r2SCAN meta-GGA gives Mg<sub>3</sub>Cd<sub>3</sub>SeTe<sub>5</sub> (P3m1) (+3.6% (10-10) biaxial strain, out-of-plane dimension fixed) a hole mass (harmonic mean over directions) of 0.363 m_e, an energy relative to the unstrained cell of 22.23 meV/atom and a mean in-plane stress, positive in tension of 2.856 GPa. DFT (PBEsol) gives ordered Mg<sub>0.25</sub>Cd<sub>0.25</sub>Zn<sub>0.5</sub>Se (Cm) a hole mass (harmonic mean over directions) of 0.282 m_e. PBE+D3(BJ) gives ordered AlSe<sub>0.5</sub>S<sub>0.5</sub> (P-6m2) a hole mass (harmonic mean over directions) of 0.509 m_e, a shear modulus (Hill average) of 19.76 GPa, a Young's modulus (Hill average) of 49.32 GPa, an elastic constant C11 of 102.2 GPa and an elastic constant C12 of 27.65 GPa. DFT (PBE) gives K<sub>2</sub>PtC<sub>2</sub> (P-3m1) ([11-20]–[1-100] shear strain: +1.8%) (remark: doubtful) a hole mass (harmonic mean over directions) of 0.488 m_e. DFT (PBE) predicts that Sr<sub>2</sub>SbTaO<sub>6</sub> (I4/m) has a hole mass (harmonic mean over directions) of 0.377 m_e. DFT (PBE) predicts that Zn<sub>6</sub>SSe<sub>3</sub>Te<sub>2</sub> (P3m1) (external pressure of 3 GPa) has a hole mass (harmonic mean over directions) of 0.237 m_e. r2SCAN meta-GGA gives ordered Mg<sub>0.5</sub>Zn<sub>0.25</sub>Hg<sub>0.25</sub>S<sub>0.25</sub>Te<sub>0.75</sub> (Pmm2) (+1% (001) biaxial strain, out-of-plane dimension fixed) a hole mass (harmonic mean over directions) of 0.557 m_e, an energy relative to the unstrained cell of 1.742 meV/atom and a mean in-plane stress, positive in tension of 0.946 GPa. DFT (PBE) predicts that ordered Si<sub>2.5</sub>Ge<sub>0.5</sub>N<sub>4</sub> (Pm) (-1.5% isotropic strain within the (001) plane) has a hole mass (harmonic mean over directions) of 1.194 m_e, an energy relative to the unstrained cell of 6.922 meV/atom and a mean in-plane stress, positive in tension of -6.739 GPa. r2SCAN meta-GGA gives ordered Zr<sub>0.5</sub>Ti<sub>0.5</sub>O<sub>2</sub> (Pmmn) (remark: doubtful) a hole mass (harmonic mean over directions) of 1.225 m_e. DFT (PBEsol) gives Na<sub>2</sub>GeO<sub>3</sub> (Cmc2<sub>1</sub>) (external pressure of 15 GPa) (remark: doubtful) a hole mass (harmonic mean over directions) of 2.900 m_e. DFT (PBEsol) predicts that Al<sub>3</sub>PAs<sub>2</sub> (I-4m2) has a hole mass (harmonic mean over directions) of 0.268 m_e, a shear modulus (Hill average) of 41.40 GPa, a Young's modulus (Hill average) of 105.3 GPa, an elastic constant C11 of 140.6 GPa and an elastic constant C12 of 32.35 GPa. PBE+D3(BJ) gives ordered MoSe<sub>1.5</sub>Te<sub>0.5</sub> (Pmm2) (-2.25% (010) biaxial strain, out-of-plane dimension fixed) a hole mass (harmonic mean over directions) of 0.620 m_e, an energy relative to the unstrained cell of 14.75 meV/atom and a mean in-plane stress, positive in tension of -5.112 GPa. DFT (PBEsol) gives La4Zr3O12 (R-3) (+1% biaxial strain in the (0001) plane) a hole mass (harmonic mean over directions) of 1.074 m_e, an energy relative to the unstrained cell of 2.758 meV/atom and a mean in-plane stress, positive in tension of 3.407 GPa. RPBE+D3 predicts that InAlP2 (Pmn21) has a hole mass (harmonic mean over directions) of 0.327 m_e. DFT-LDA gives BeBrCl (Pbam) ([001] axis strained uniaxially by -3%) a hole mass (harmonic mean over directions) of 1.840 m_e, an energy relative to the unstrained cell of 4.145 meV/atom and a uniaxial stress, positive in tension of -1.760 GPa. DFT (PBEsol) predicts that CsCu2F3 (Cmcm) (remark: doubtful) has a hole mass (harmonic mean over directions) of 3.449 m_e. PBE+D3 gives LuF<sub>3</sub> (P-3c1) ([0001] axis strained uniaxially by +3.6%) (remark: doubtful) a hole mass (harmonic mean over directions) of 3.345 m_e. In experiments on unstrained ZnS (phase not stated), the hole mass is 0.58 m_e (300 K, zincblende and wurtzite not distinguished). WC gives 18R-ZnS (R3m) (+1% uniaxial strain along [0001], other dimensions held) a hole mass (harmonic mean over directions) of 0.430 m_e. DFT (PBEsol) predicts that Na4BN2Cl (P4/mmm) (remark: doubtful) has a hole mass (harmonic mean over directions) of 3.394 m_e. PW91 gives ordered Sn<sub>0.5</sub>Si<sub>0.5</sub>C (P3m1) a hole mass (harmonic mean over directions) of 0.447 m_e. PBE+U gives SrPbHf<sub>2</sub>O<sub>6</sub> (P4/mmm) (remark: doubtful) a hole mass (harmonic mean over directions) of 1.614 m_e. PBE+D3(BJ) predicts that HfZrSnSe6 (P3m1) (remark: doubtful: the gap is so narrow that the bands may be inverted) has a hole mass (harmonic mean over directions) of 0.443 m_e. DFT (PBE) predicts that Pb5S2Se3 (R-3m) (remark: doubtful) has a hole mass (harmonic mean over directions) of 0.139 m_e. revPBE gives ScCu<sub>2</sub>InO<sub>4</sub> (P2/m) (-1% isotropic strain within the (001) plane) (remark: doubtful) a hole mass (harmonic mean over directions) of 4.517 m_e.